Computed values

| formula | method | remark | result |
|---|---|---|---|
| N adsorbed on free-standing monolayer 1T-ZrSe<sub>2</sub> | HSE06 | the same atoms are lower as another defect; not checked against measurements | formation energy when neutral (from N2 gas) 3.26 eV |
| Nb_N in free-standing monolayer h-BN | HSE06 | the same atoms are lower as another defect; depends on the cell's size; not checked against measurements | formation energy when neutral (from bcc Nb and N2 gas) 10.54 eV |
| substitutional Re on the In site in freestanding InSe monolayer | r2SCAN+rVV10 | a lower bound, as the guest's own compounds aren't counted; not checked against measurements | formation energy when neutral (In-rich, with Re from hcp Re) 4.21 eV; formation energy when neutral (Se-rich, with Re from hcp Re) 3.01 eV |
| an adatom of S on free-standing monolayer 1T-PtSe2 | r2SCAN+rVV10 | depends on the cell's size; not checked against measurements | formation energy when neutral (from α-S) 0.53 eV |
| CO_S in free-standing monolayer 1T-SnS<sub>2</sub> | r2SCAN+rVV10 | not checked against measurements | formation energy when neutral (from graphite, O2 gas and α-S) 0.87 eV |
| tellurium-for-selenium substitution paired with a neighbouring selenium vacancy within the same selenium sublayer of free-standing 1L 2H-WSe<sub>2</sub> | HSE06 | not checked against measurements | formation energy when neutral (from solid Te and solid Se) 3.72 eV |
| F on Te's site in free-standing monolayer GaTe | rev-vdW-DF2 | not checked against measurements | formation energy when neutral (from F2 gas and solid Te) -1.52 eV |
| Si_W–V_S complex in free-standing monolayer 2H-WS<sub>2</sub> | HSE06 | a lower bound, as the guest's own compounds aren't counted; not checked against measurements | formation energy when neutral (W-rich, with Si from diamond-structure Si) 4.32 eV; formation energy when neutral (S-rich, with Si from diamond-structure Si) 2.95 eV |
| vanadium on Mo's site beside O on Te's site in free-standing monolayer 2H-MoTe2 | HSE06 | a hybrid suits the metal reservoir poorly; a lower bound, as the guest's own compounds aren't counted; not checked against measurements | formation energy when neutral (Mo-rich, with V from bcc V and O from O2 gas) -2.19 eV; formation energy when neutral (Te-rich, with V from bcc V and O from O2 gas) -2.69 eV |
| Ti-on-Mo substitutional defect in suspended monolayer 2H-MoS<sub>2</sub> subjected to 4% equibiaxial tension | r2SCAN+rVV10 | a lower bound, as the guest's own compounds aren't counted; not checked against measurements | formation energy when neutral (Mo-rich, with Ti from hcp Ti) -1.00 eV; formation energy when neutral (S-rich, with Ti from hcp Ti) -3.63 eV |
| OH on As's site in free-standing monolayer arsenene (buckled honeycomb) | r2SCAN+rVV10 | depends on the cell's size; not checked against measurements | formation energy when neutral (from O2 gas, H2 gas and solid As) -0.81 eV; formation energy when neutral (with As from the monolayer itself and the rest from the elements) -0.72 eV |